DFT results

Q: What does PET-OMat-S+D3(BJ) (machine-learned potential) give for Ca4As2HBr [R-3m, No. 166]?
A: The lowest q = 0 optical phonon frequency ν_opt (minus sign if imaginary) is 65.38 cm⁻¹.

Task: estimate the rSCAN result for Cs2NaYbCl6 [Fm-3m, No. 225] (biaxial ε∥ = -1.2%, (001) plane) (remark: doubtful).
Answer: harmonic mean of the directional hole effective masses 1.780 m_0

Q: What does mBJ give for Cu2InGaS4 [I-42m] (at 1.5 GPa)?
A: The conduction-band effective mass is 0.23 m_0.

Task: estimate the vdW-DF3-opt2 result for Al4N2PAs [R3m, No. 160] (biaxial ε∥ = +3.6%, (11-20) plane).
Answer: density of states N(E) averaged over approximately EF ± 0.2 eV 0.118 states/eV per atom

Task: estimate the DFT (r2SCAN) result for BaV2O5 [C2/m, No. 12].
Answer: crystal density 5.471 g cm⁻³, ⟨dNN⟩ 1.955 angstrom, lattice constant a 16.82 angstrom, lattice parameter b 3.872 angstrom, length of lattice vector c 9.184 angstrom and cell angle beta (conventional cell) 103.7 degrees

Task: estimate the SG4 result for TlHBr2 [I4/mcm, No. 140].
Answer: elastic modulus C33 16.23 GPa, elastic modulus C44 6.24 GPa, Poisson's ratio (Hill) 0.313, polycrystalline longitudinal sound velocity 2.108 km s⁻¹, aggregate shear-wave velocity VS 1.100 km s⁻¹ and Debye temperature (elastic) 122.0 K

Task: estimate the WC result for ZnSnP14 [Pnma] (+3% uniaxial strain along [010], other dimensions held).
Answer: strain-induced change in total energy 8.944 meV atom⁻¹ and uniaxial normal stress (compression negative) 4.735 GPa

Task: estimate the hybrid DFT (HSE06) result for Sc5HfAg4 [P4/mmm, No. 123].
Answer: density of states N(E) averaged over approximately EF ± 0.2 eV 0.649 states/eV per atom

Q: What does LAK give for Cs3PbSb3 [Cm, No. 8]?
A: The density of states N(E) averaged over approximately EF ± 0.2 eV is 0.080 states/eV per atom.

Q: What does MACE-MPA-0 (machine-learned potential) give for Zr3Co2Cu3 [P-62m, No. 189]?
A: The isotropic shear modulus μ (Hill approximation) is 49.31 GPa, the modulus of elasticity (Hill average) is 131.8 GPa, the elastic modulus C11 is 199.8 GPa, the elastic modulus C12 is 89.65 GPa, the elastic modulus C13 is 111.3 GPa and the elastic modulus C33 is 182.1 GPa.

Q: What does DFT (r2SCAN) give for Ce4CuPt3In2 [Amm2]?
A: The theoretical electronic band gap is 0.00 eV.

Task: estimate the rev-vdW-DF2 result for Nb3In [P4/mmm, No. 123].
Answer: elastic modulus C33 179.2 GPa, elastic modulus C44 68.47 GPa, Poisson's ratio (Hill) 0.321, polycrystalline longitudinal sound velocity 5.088 km s⁻¹, aggregate shear-wave velocity VS 2.611 km s⁻¹ and Debye temperature (elastic) 326.6 K

Task: estimate the mBEEF result for ordered MgSe0.5S0.5 [P-4m2, No. 115] (uniaxial strain ε = -2% along [100]) (remark: doubtful).
Answer: harmonic mean of the directional hole effective masses 0.718 m_0

Q: What does rVV10 give for ordered Sn0.75Ge0.25 [I-42d, No. 122]?
A: The heat of formation is 0.08 eV per atom.

Q: What does GW (G0W0 from r²SCAN) give for HfZr2TiO8 [C222] (+3% biaxial strain in the (010) plane, other dimensions held)?
A: The theoretical Eg (direct) is 4.575 eV.

Q: What does r²SCAN+rVV10 give for monoclinic CoGe [C2/m, No. 12]?
A: The density of states N(E) averaged over approximately EF ± 0.2 eV is 0.504 states/eV per atom.

Q: What does HSE12s give for TlSb2Se [P-1, No. 2]?
A: The theoretical electronic band gap is 0.00 eV.

Q: What does PBEsol+D3 give for matlockite-type BaFBr [P4/nmm] (remark: without LO-TO splitting)?
A: The ω_max(Γ) is 275 cm⁻¹.

Task: estimate the DFT (PBEsol) result for TbPt4Au [F-43m, No. 216].
Answer: heat of formation -0.69 eV per atom

Q: What does SevenNet-l3i5 (machine-learned potential) give for ThTeF2 [Pmmn] (remark: doubtful: it relaxed to a cell whose proportions differ from the given one's by over 8%)?
A: The lowest q = 0 optical phonon frequency ν_opt (minus sign if imaginary) is 44.78 cm⁻¹.

Q: What does hybrid DFT (HSE06) give for B4N2PBi [Cm, No. 8]?
A: The theoretical electronic band gap is 0.00 eV.

Q: What does DFT (PBEsol) give for orthorhombic PVO4 [Cmcm, No. 63] (parallel spins)?
A: The net spin moment is 0.33 μB per atom.

Q: What does DFT (PBEsol) give for ordered Ta0.5Nb0.5O2 [Pmn21, No. 31] (5 GPa)?
A: The average volume per atom is 11.5 Å³ per atom.

Task: estimate the DFT (PBEsol) result for Sc4SiPS2 [Fmmm, No. 69].
Answer: crystal density 3.494 g cm⁻³ and ⟨dNN⟩ 2.607 angstrom

Task: estimate the TASK result for SnGe5Se12 [C2] (+1% uniaxial strain along [100]).
Answer: theoretical Eg (direct) 2.531 eV

Task: estimate the AM05 result for BaCaSn2O6 [P4/mmm, No. 123].
Answer: average volume per atom 13.8 Å³ per atom

Q: What does Hartree-Fock give for Ga4As3Bi [P-43m, No. 215] (remark: doubtful: it includes the strain energy of another functional's geometry)?
A: The energy relative to the Amm2 ordering is -9.673 meV atom⁻¹.

Q: What does DFT-LDA give for C14H8Fe2N6O4S4 [P-1] (at 6 GPa)?
A: The maximum spin magnetic moment on a single atom is 1.536 μB.

Task: estimate the DFT (PBEsol) result for layered hexagonal MgMoN2 (+1% [11-20] uniaxial strain, lateral dimensions fixed).
Answer: harmonic mean of the directional hole effective masses 0.408 m_0, strain-induced change in total energy 1.436 meV atom⁻¹ and uniaxial normal stress (compression negative) 5.436 GPa

Q: What does r²SCAN-L give for TiFe3Cd2 [P4/mmm] (on the lattice of TiFe3Al2)?
A: The net spin moment is 0.69 μB per atom.

Task: estimate the DFT (r2SCAN) result for RhNi4 [I4/mmm, No. 139].
Answer: polycrystalline longitudinal sound velocity 6.103 km s⁻¹, aggregate shear-wave velocity VS 3.323 km s⁻¹ and Debye temperature (elastic) 491.3 K

Q: What does DFT (r2SCAN) give for Cd3HgS3Se [P4/mmm, No. 123]?
A: The density of states N(E) averaged over approximately EF ± 0.2 eV is 0.119 states/eV per atom.